Compound; Symmetry; Theory; Shear modulus (Hill average) [GPa]; Young's modulus (Hill average) [GPa]; Poisson's ratio (Hill average); Longitudinal speed of sound in a polycrystal [km/s]; Transverse speed of sound in a polycrystal [km/s]; Elastic Debye temperature [K]
HfZr₂Ti₃N₆; Cm; MACE-MPA-0 (machine-learned potential); 132.9; 339.6; 0.277; 7.584; 4.210; 630.4